Ti4CuZn5 in P4/mmm
functional: r2SCAN
ε″ (interband, 3 eV): 16
ε″ (interband, 5 eV): 8.7

SrMgPd in No. 62
functional: r2SCAN
ε″ (interband, 3 eV): 6.9
ε″ (interband, 5 eV): 2.5

Nb$_{5}$ZnSb$_{2}$ in No. 140
functional: r2SCAN
ε″ (interband, 0.5 eV): 81
ε″ (interband, 0.75 eV): 54
ε″ (interband, 1 eV): 40
ε″ (interband, 1.25 eV): 32
ε″ (interband, 1.5 eV): 31
ε″ (interband, 2 eV): 23

Cu4Au5Ge in P4/mmm
functional: r2SCAN
ε″ (interband, 0.5 eV): 105
ε″ (interband, 0.75 eV): 50
ε″ (interband, 1 eV): 27
ε″ (interband, 1.25 eV): 19
ε″ (interband, 1.5 eV): 15
ε″ (interband, 2 eV): 11

La$_{3}$Cu$_{2}$Sn$_{4}$ in No. 12
functional: r2SCAN
ε″ (interband, 3 eV): 14
ε″ (interband, 5 eV): 9.4

SrCaSnN in Cmcm
functional: r2SCAN
ε″ (interband, 0.5 eV): 0.23
ε″ (interband, 0.75 eV): 1.2
ε″ (interband, 1 eV): 4.8
ε″ (interband, 1.25 eV): 4.4
ε″ (interband, 1.5 eV): 4.3
ε″ (interband, 2 eV): 7.7

Ca$_{2}$ScInO in No. 123
functional: r2SCAN
ε″ (interband, 0.5 eV): 22
ε″ (interband, 0.75 eV): 21
ε″ (interband, 1 eV): 18
ε″ (interband, 1.25 eV): 18
ε″ (interband, 1.5 eV): 18
ε″ (interband, 2 eV): 18

Li$_{4}$MgPt$_{2}$In in No. 115
functional: r2SCAN
ε″ (interband, 0.5 eV): 114
ε″ (interband, 0.75 eV): 66
ε″ (interband, 1 eV): 35
ε″ (interband, 1.25 eV): 26
ε″ (interband, 1.5 eV): 15
ε″ (interband, 2 eV): 8.6

Sc$_{6}$SiTe$_{3}$S$_{2}$ in No. 12
functional: r2SCAN
ε″ (interband, 0.5 eV): 32
ε″ (interband, 0.75 eV): 9.1
ε″ (interband, 1 eV): 3.8
ε″ (interband, 1.25 eV): 5.1
ε″ (interband, 1.5 eV): 9.9
ε″ (interband, 2 eV): 11

Fe$_{5}$CoPt$_{2}$ in No. 139
functional: r2SCAN
ε″ (interband, 3 eV): 15
ε″ (interband, 5 eV): 6.2

CdP$_{3}$ in No. 59
functional: r2SCAN
ε″ (interband, 0.5 eV): 0.00
ε″ (interband, 0.75 eV): 0.28
ε″ (interband, 1 eV): 0.71
ε″ (interband, 1.25 eV): 0.79
ε″ (interband, 1.5 eV): 0.93
ε″ (interband, 2 eV): 1.3

Ca$_{2}$Pt$_{4}$Al$_{3}$ in No. 64
functional: r2SCAN
ε″ (interband, 0.5 eV): 90
ε″ (interband, 0.75 eV): 71
ε″ (interband, 1 eV): 49
ε″ (interband, 1.25 eV): 30
ε″ (interband, 1.5 eV): 22
ε″ (interband, 2 eV): 13

TaNbSi2As2 in P4mm
functional: r2SCAN
ε″ (interband, 0.5 eV): 29
ε″ (interband, 0.75 eV): 23
ε″ (interband, 1 eV): 18
ε″ (interband, 1.25 eV): 16
ε″ (interband, 1.5 eV): 13
ε″ (interband, 2 eV): 17

La$_{6}$IrGe$_{2}$ in No. 189
functional: r2SCAN
ε″ (interband, 3 eV): 15
ε″ (interband, 5 eV): 6.7

Hf$_{3}$C$_{2}$N in No. 71
functional: r2SCAN
ε″ (interband, 0.5 eV): 9.7
ε″ (interband, 0.75 eV): 5.3
ε″ (interband, 1 eV): 3.8
ε″ (interband, 1.25 eV): 2.8
ε″ (interband, 1.5 eV): 5.2
ε″ (interband, 2 eV): 4.8

PaCoAl in P-62m
functional: r2SCAN
ε″ (interband, 3 eV): 21
ε″ (interband, 5 eV): 10